Simulation summary

| formula | symmetry | functional | cell volume per atom [Å3/atom] |
|---|---|---|---|
| HfTaNbC3 | No. 156 | PBEsol | 11.4 |